Calculated properties

rhombohedral LiNa$_2$SbCl$_6$ in R3, #146 was studied in r²SCAN+rVV10, where its calculated direct gap E$_g$^dir equals 3.85 eV and its calculated E$_g$^SOC equals 3.46 eV.
Within r²SCAN+rVV10, monoclinic AlCsP$_2$Se$_7$ in C2, #5 is found to have a calculated direct gap E$_g$^dir of 1.86 eV.